DFT results

- BiScO4 (Cmmm, no. 65): Slack's formula on r2SCAN's elastic constants lattice thermal conductivity at 300 K from the Slack model 13.4 W/m·K
- MgBe2V2O8 (P-3, no. 147): Slack's formula on r2SCAN's elastic constants lattice thermal conductivity at 300 K from the Slack model 7.6 W/m·K
- Pa3Co3Sb4 (I-43d, no. 220): Slack's formula on r2SCAN's elastic constants lattice thermal conductivity at 300 K from the Slack model 5.4 W/m·K
- ordered Rb0.5K0.5Te (P63/mmc, no. 194): Slack's formula on r2SCAN+rVV10's elastic constants lattice thermal conductivity at 300 K from the Slack model 0.6 W/m·K